{"formula": "Bi2Te3(0001) on trigonal Si3N4(10-10)", "xc": "r2SCAN+rVV10 with HSE06 band edges", "ΔE_v (film relative to the substrate) [eV]": 1.26, "ΔE_c (film relative to the substrate) [eV]": -4.80}
{"formula": "CdSiAs2(101) on AgGaS2(101)", "xc": "HSE06", "remark": "this method missed its lab check", "ΔE_v (film relative to the substrate) [eV]": 0.30, "ΔE_c (film relative to the substrate) [eV]": -0.52}
{"formula": "RbDyO2(10-14) on Bi2Te3(0001)", "xc": "r2SCAN+rVV10 with HSE06 band edges", "remark": "4f levels left out", "ΔE_v (film relative to the substrate) [eV]": -0.02, "ΔE_c (film relative to the substrate) [eV]": 4.94}
{"formula": "Al6Ge5(11-20) on Th3N4(0001)", "xc": "r2SCAN+rVV10 with HSE06 band edges", "ΔE_v (film relative to the substrate) [eV]": 1.00, "ΔE_c (film relative to the substrate) [eV]": -0.44}
{"formula": "polar orthorhombic ZrO2(100) on Ge4As2Te7(0001)", "xc": "r2SCAN+rVV10 with HSE06 band edges", "ΔE_v (film relative to the substrate) [eV]": -3.31, "ΔE_c (film relative to the substrate) [eV]": 2.07}
{"formula": "Fm-3m MgSe(100) on Pa-3 PtAs2(100)", "xc": "r2SCAN+rVV10 with HSE06 band edges", "ΔE_v (film relative to the substrate) [eV]": -1.17, "ΔE_c (film relative to the substrate) [eV]": 0.73}
{"formula": "BiCuS2(001) on AuBr(001)", "xc": "r2SCAN+rVV10 with HSE06 band edges", "remark": "this method missed its lab check", "ΔE_v (film relative to the substrate) [eV]": -0.05}
{"formula": "cubic C(111) on KLaS2(0001)", "xc": "r2SCAN+rVV10 with HSE06 band edges", "ΔE_v (film relative to the substrate) [eV]": -1.29, "ΔE_c (film relative to the substrate) [eV]": 0.57}
{"formula": "Cu2MgSiS4(010) on Bi2Te3(0001)", "xc": "r2SCAN+rVV10 with HSE06 band edges", "ΔE_v (film relative to the substrate) [eV]": -0.70, "ΔE_c (film relative to the substrate) [eV]": 2.33}
{"formula": "I-42d ZnSnSb2(100) on F-43m GaSb(100), fit 2", "xc": "HSE06", "remark": "not checked against measurements", "ΔE_v (film relative to the substrate) [eV]": 0.07}
{"formula": "F-43m InSb(100) on I-42d AgInTe2(001), fit 2", "xc": "r2SCAN+rVV10 with HSE06 band edges", "remark": "not checked against measurements", "ΔE_v (film relative to the substrate) [eV]": 0.18}
{"formula": "Pbca PdSe2(001) on R3m GeTe(11-20)", "xc": "r2SCAN+rVV10 with HSE06 band edges", "remark": "this method missed its lab check", "ΔE_v (film relative to the substrate) [eV]": -0.28, "ΔE_c (film relative to the substrate) [eV]": -0.28}